First-principles data

CsCl-type GdCu, (100)-oriented surface
functional: PET-MAD (on structures that it relaxed, not DFT)
dissociative adsorption barrier of gas-phase NH3 (MLIP, on MLIP-relaxed structures): 0.00 eV
dissociation barrier of adsorbed NH3 (MLIP, on MLIP-relaxed structures): 0.33 eV

LaCoGe (P4/nmm), (001)-oriented surface
functional: PET-MAD (on structures that it relaxed, not DFT)
dissociative adsorption barrier of gas-phase NH3 (MLIP, on MLIP-relaxed structures): 0.41 eV
dissociation barrier of adsorbed NH3 (MLIP, on MLIP-relaxed structures): 0.96 eV

Na2CaMg (P4mm), (001)-oriented surface
functional: PET-MAD (on structures that it relaxed, not DFT)
dissociative adsorption barrier of gas-phase NH3 (MLIP, on MLIP-relaxed structures): 0.92 eV
dissociation barrier of adsorbed NH3 (MLIP, on MLIP-relaxed structures): 1.32 eV

Na2CuAg3 (P63/mmc), (10-10)-oriented surface
functional: PET-MAD (on structures that it relaxed, not DFT)
dissociative adsorption barrier of gas-phase NH3 (MLIP, on MLIP-relaxed structures): 0.87 eV
dissociation barrier of adsorbed NH3 (MLIP, on MLIP-relaxed structures): 1.44 eV